DFT results

- tetragonal calcium magnesium silicide CaMg₄Si₂ in P4₂/mnm: r2SCAN meta-GGA mean interband ε2 from 800 to 2500 nm 22
- monoclinic Pt₃In₂Sn₂ intermetallic in C2/m, recoil-free γ-ray resonance absorption by tin-119: r2SCAN meta-GGA isomer shift against CaSnO3 or SnO2 (Sn) 1.90 mm/s, quadrupole splitting (Sn) 0.89 mm/s, field gradient Vzz (Sn) 9.39 ×10²¹ V/m², field gradient's asymmetry (Sn) 0.97
- tetragonal platinum aluminum tantalum oxide PtAlTaO₆ in P4₂nm: r2SCAN shifted to the HSE06 gap onset of direct absorption at 1 per μm 3.18 eV, computed onset above band gap 0.44 eV, onset of direct absorption at 10 per μm 4.05 eV, direct absorption at 589 nm 0.00 per μm, efficiency of an ideal solar cell 0.5 μm thick by direct absorption 2.4 %
- orthorhombic strontium vanadium oxide SrV₂O₅ in Pmmn: r2SCAN+U shifted to the HSE06 gap refractive index at 589 nm (along a) 1.97, refractive index at 589 nm (along b) 2.01, refractive index at 589 nm (along c) 2.10